First-principles data

[DFT-HSE06] Si dangling bond (backed by two O and one Si) with Al in place of the Si near the interface of SiO2 on Si(001) (model 2), within non-crystalline SiO₂, 0.9 Å from interface no. 1 (remark: one site in one model; shallow levels aren't counted; the defect moves or rebonds away from this site; the carrier is trapped on other atoms nearby): stable charge state q for EF = EV (Si) = 0.00 e, q at EF = E_CBM of Si = -1 e
[HISS] S_Si + H near the Si₄O₅N₂/Si(001) interface, z = 2.9 Å into Si, with z = 0 at interface 1 (remark: one site in one model; shallow levels aren't counted): stable charge state q for EF = EV (Si) = 1 e, q at EF = E_CBM of Si = 0.00 e
[HISS] near-interfacial nitrogen vacancy in the Si₃N₄/Si(111) system, 1.2 Å deep in the a-Si₃N₄ layer measured from interface 1, bonded to 3 Si (remark: one site in one model; shallow levels aren't counted; the defect moves or rebonds away from this site): stable charge state q for EF = EV (Si) = 1 e, q at EF = E_CBM of Si = -1 e
[TASK] B substituting for the Si atom at a dangling-bond site (three Si back bonds) near the Al₂O₃/Si(001) interface, 0.9 Å into the silicon from its upper (001) interface with Al₂O₃ (interface 1) (remark: one site in one model; shallow levels aren't counted): stable charge state q for EF = EV (Si) = 0.00 e, q at EF = E_CBM of Si = -1 e
[DFT-HSE06] H_i close to the Si(001)–HfSiO₄ boundary, 0.1 Å into the Si from interface 1, the upper (001) face of Si against HfSiO4, bonded to 1 O at charge +1, bonded to 1 Si at charge -1 (remark: one site in one model; shallow levels aren't counted; includes a wider rearrangement of the stack; its depth differs with its charge): stable charge state q for EF = EV (Si) = 1 e, q at EF = E_CBM of Si = -1 e
[TASK] near-interfacial nitrogen vacancy in the Si₂N₂O/Si(001) system, 0.2 Å into the Si from interface 1, Si coordination 3 (remark: one site in one model; shallow levels aren't counted; the defect moves or rebonds away from this site): stable charge state q for EF = EV (Si) = 1 e, q at EF = E_CBM of Si = -1 e